Computed values

transition-state theory on ωB97M(2)//PBE0-D3(BJ) predicts that the gas-phase reaction Sb(OEt)3 + NH3 → Sb(NH2)(OEt)2 + EtOH (remark: not checked against measurements; the barrier from the reactants' complex may be much higher) has a log10 of the rate per molecule in s⁻¹ under 100 Pa of the co-reactant (200 °C) of -7.4, a log10 of the rate per molecule in s⁻¹ under 100 Pa of the co-reactant (300 °C) of -5.8 and a log10 of the rate per molecule in s⁻¹ under 100 Pa of the co-reactant (400 °C) of -4.7. transition-state theory on ωB97M-V//PBE0-D3(BJ) gives the gas-phase reaction SnCl2 + HF → SnFCl + HCl (remark: not checked against measurements; the saddle lies below the separated products; the reactants first form a complex; the barrier from the reactants' complex may be much higher) a log10 of the rate per molecule in s⁻¹ under 100 Pa of the co-reactant (200 °C) of 3.8, a log10 of the rate per molecule in s⁻¹ under 100 Pa of the co-reactant (300 °C) of 3.7 and a log10 of the rate per molecule in s⁻¹ under 100 Pa of the co-reactant (400 °C) of 3.6. transition-state theory on PBE0-D3(BJ) predicts that the gas-phase reaction ZrCl4 + NH3 → ZrCl3(NH2) + HCl (remark: not checked against measurements; the saddle lies below the separated products; the barrier from the reactants' complex may be much higher) has a log10 of the rate per molecule in s⁻¹ under 100 Pa of the co-reactant (200 °C) of -4.1, a log10 of the rate per molecule in s⁻¹ under 100 Pa of the co-reactant (300 °C) of -2.8 and a log10 of the rate per molecule in s⁻¹ under 100 Pa of the co-reactant (400 °C) of -1.8. transition-state theory on ωB97M-V//PBE0-D3(BJ) predicts that the gas-phase reaction ZrCp2Cl2 + HF → ZrCp2FCl + HCl (remark: not checked against measurements; the barrier from the reactants' complex may be much higher) has a log10 of the rate per molecule in s⁻¹ under 100 Pa of the co-reactant (200 °C) of 0.8, a log10 of the rate per molecule in s⁻¹ under 100 Pa of the co-reactant (300 °C) of 1.1 and a log10 of the rate per molecule in s⁻¹ under 100 Pa of the co-reactant (400 °C) of 1.2. transition-state theory on ωB97M(2)//PBE0-D3(BJ) predicts that the gas-phase reaction SiMe(OMe)3 + NH3 → Si(NH2)(OMe)3 + CH4 (remark: not checked against measurements; the barrier from the reactants' complex may be much higher) has a log10 of the rate per molecule in s⁻¹ under 100 Pa of the co-reactant (200 °C) of -22.4, a log10 of the rate per molecule in s⁻¹ under 100 Pa of the co-reactant (300 °C) of -18.1 and a log10 of the rate per molecule in s⁻¹ under 100 Pa of the co-reactant (400 °C) of -15.1. transition-state theory on ωB97M-V//PBE0-D3(BJ) predicts that the gas-phase reaction HfCp2Me2 + H2O → HfCp2Me(OH) + CH4 (remark: not checked against measurements; the barrier from the reactants' complex may be much higher) has a log10 of the rate per molecule in s⁻¹ under 100 Pa of the co-reactant (200 °C) of -3.1, a log10 of the rate per molecule in s⁻¹ under 100 Pa of the co-reactant (300 °C) of -2.3 and a log10 of the rate per molecule in s⁻¹ under 100 Pa of the co-reactant (400 °C) of -1.7. transition-state theory on ωB97M(2)//PBE0-D3(BJ) predicts that the gas-phase reaction TiCp(OMe)3 + HF → TiF(OMe)3 + CpH (remark: not checked against measurements; the barrier from the reactants' complex may be much higher) has a log10 of the rate per molecule in s⁻¹ under 100 Pa of the co-reactant (200 °C) of -3.7, a log10 of the rate per molecule in s⁻¹ under 100 Pa of the co-reactant (300 °C) of -2.6 and a log10 of the rate per molecule in s⁻¹ under 100 Pa of the co-reactant (400 °C) of -1.8. transition-state theory on r²SCAN-D4//PBE0-D3(BJ) predicts that the gas-phase reaction VO(OiPr)3 + H2O → VO(OH)(OiPr)2 + iPrOH (remark: not checked against measurements; the barrier from the reactants' complex may be much higher) has a log10 of the rate per molecule in s⁻¹ under 100 Pa of the co-reactant (200 °C) of -1.3, a log10 of the rate per molecule in s⁻¹ under 100 Pa of the co-reactant (300 °C) of -0.6 and a log10 of the rate per molecule in s⁻¹ under 100 Pa of the co-reactant (400 °C) of -0.1. transition-state theory on PBE0-D3(BJ) gives the gas-phase reaction Cr(hfac)3 + H2O → Cr(OH)(hfac)2 + Hhfac (hfac: hexafluoroacetylacetonato) (remark: not checked against measurements; the saddle lies below the separated products; the barrier from the reactants' complex may be much higher) a log10 of the rate per molecule in s⁻¹ under 100 Pa of the co-reactant (200 °C) of -8.2, a log10 of the rate per molecule in s⁻¹ under 100 Pa of the co-reactant (300 °C) of -6.3 and a log10 of the rate per molecule in s⁻¹ under 100 Pa of the co-reactant (400 °C) of -4.9. transition-state theory on ωB97M-V//PBE0-D3(BJ) predicts that the gas-phase reaction ZrF4 + H2S → ZrF3(SH) + HF (remark: not checked against measurements; the saddle lies below the separated products; the barrier from the reactants' complex may be much higher) has a log10 of the rate per molecule in s⁻¹ under 100 Pa of the co-reactant (200 °C) of -3.1, a log10 of the rate per molecule in s⁻¹ under 100 Pa of the co-reactant (300 °C) of -2.0 and a log10 of the rate per molecule in s⁻¹ under 100 Pa of the co-reactant (400 °C) of -1.2. transition-state theory on PBE0-D3(BJ) predicts that the gas-phase reaction SeCl2 + NH3 → SeCl(NH2) + HCl (remark: not checked against measurements; the saddle lies below the separated products; the barrier from the reactants' complex may be much higher) has a log10 of the rate per molecule in s⁻¹ under 100 Pa of the co-reactant (200 °C) of 2.2, a log10 of the rate per molecule in s⁻¹ under 100 Pa of the co-reactant (300 °C) of 2.2 and a log10 of the rate per molecule in s⁻¹ under 100 Pa of the co-reactant (400 °C) of 2.2. transition-state theory on PBE0-D3(BJ) predicts that the gas-phase reaction In(OtBu)3 + H2O → In(OH)(OtBu)2 + tBuOH (remark: not checked against measurements; the saddle lies below the separated products; the reactants first form a complex; the barrier from the reactants' complex may be much higher) has a log10 of the rate per molecule in s⁻¹ under 100 Pa of the co-reactant (400 °C) of 6.6.